DFT results

We ran r2SCAN on Ti3Ni3ZnSi2 (space group #189) and found that its net magnetization is 0.00 μB/atom. When MnVO3 (space group #204) is calculated with r2SCAN, the net magnetization is 0.70 μB/atom. When TiMn6Ge6 (space group #71) is calculated with PBE, the enthalpy of formation is -0.22 eV atom⁻¹. When ordered In0.5Al0.5P (space group #33) is calculated with r2SCANh, the average volume per atom is 22.8 Å³/atom.